Within the study of adsorption in HSE06+D4 (starting from r²SCAN+rVV10's structures), a (1 1 0)-oriented chalcopyrite CuGaTe2 surface is found to have an adsorption energy of O by HSE06+D4 of 1.58 eV, an adsorption energy of S by HSE06+D4 of 0.16 eV and an adsorption energy of O less that of S by HSE06+D4 of 1.414 eV. Within the study of adsorption in HSE06+D4 (starting from r²SCAN's structures), a (0001)-oriented Ta4AlC3 MAX phase surface is found to have an adsorption energy of O by HSE06+D4 of -2.127 eV. The (110) surface of Nb5Si4 (space group P41212) was studied in the study of adsorption in HSE06+D4 (starting from r²SCAN's structures), where its adsorption energy of O by HSE06+D4 equals -1.97 eV. Within the study of adsorption in HSE06+D4 (starting from r²SCAN+rVV10's structures), a (1 0 2)-oriented Mg1 Te4 Zn3 surface (space group #121) is found to have an adsorption energy of O by HSE06+D4 of 1.51 eV, an adsorption energy of S by HSE06+D4 of 0.22 eV and an adsorption energy of O less that of S by HSE06+D4 of 1.299 eV. a (10-12)-oriented Hf1 N3 Sc2 surface (space group #164) was studied in the study of adsorption in HSE06+D4 (starting from r²SCAN's structures), where its adsorption energy of O by HSE06+D4 equals -0.51 eV. a (1 1 6)-oriented Al1 As3 In2 surface (space group #119) was studied in the study of adsorption in HSE06+D4 (starting from r²SCAN+rVV10's structures), where its adsorption energy of O by HSE06+D4 equals 0.27 eV, its adsorption energy of S by HSE06+D4 equals -0.29 eV and its adsorption energy of O less that of S by HSE06+D4 equals 0.557 eV. a (1 1 0)-oriented In1 La2 Ni2 surface (space group #55) was studied in the study of adsorption in HSE06+D4 (starting from r²SCAN+rVV10's structures), where its adsorption energy of O by HSE06+D4 equals -1.80 eV. a (3 1 -2)-oriented Ge1 Sc5 Te4 surface (space group #12) was studied in the study of adsorption in HSE06+D4 (starting from r²SCAN's structures), where its adsorption energy of O by HSE06+D4 equals -1.115 eV.